tetragonal Ti3IrGa2 [P4/mmm], Ir-193 Moessbauer spectrometry | DFT (r2SCAN) | isomer shift (IS) at the Ir site relative to Ir metal 1.31 mm/s
tetragonal YIrC [P4_2/mmc], Ir-193 Moessbauer spectrometry | DFT (r2SCAN) | isomer shift (IS) at the Ir site relative to Ir metal 1.30 mm/s
rhombohedral Mg2Ir3P [R-3m], Ir-193 Moessbauer spectrometry | DFT (r2SCAN) | isomer shift (IS) at the Ir site relative to Ir metal 0.14 mm/s
tetragonal FeNiIr4Ga2 [P4/mmm], Ir-193 Moessbauer spectrometry | DFT (r2SCAN) | isomer shift (IS) at the Ir site relative to Ir metal -0.86 mm/s
RbIrCdIn2 [P4/mmm], 193Ir Mössbauer spectrum | DFT (r2SCAN) | isomer shift (IS) at the Ir site relative to Ir metal -0.17 mm/s
monoclinic InIrO4 [P2/c], Ir-193 Moessbauer spectrometry | DFT (r2SCAN) | isomer shift (IS) at the Ir site relative to Ir metal -0.24 mm/s
hexagonal Mg2Ir3Zn [P6_3/mmc], Ir-193 Moessbauer spectrometry | DFT (r2SCAN) | isomer shift (IS) at the Ir site relative to Ir metal 0.80 mm/s
orthorhombic V4Rh3Ir [Pmc2_1], Ir-193 Moessbauer spectrometry | DFT (r2SCAN) | isomer shift (IS) at the Ir site relative to Ir metal 1.55 mm/s
monoclinic La8IrPt2 [C2/m], Ir-193 Moessbauer spectrometry | DFT (r2SCAN) | isomer shift (IS) at the Ir site relative to Ir metal 3.79 mm/s
rhombohedral Ti4RhIr2 [R-3m], Ir-193 Moessbauer spectrometry | DFT (r2SCAN) | isomer shift (IS) at the Ir site relative to Ir metal 2.53 mm/s
tetragonal SrIrPdGe2 [I-4m2], Ir-193 Moessbauer spectrometry | DFT (r2SCAN) | isomer shift (IS) at the Ir site relative to Ir metal -0.32 mm/s
IrP4 [P21/c], 193Ir Mössbauer spectrum | DFT (r2SCAN) | isomer shift (IS) at the Ir site relative to Ir metal 0.01 mm/s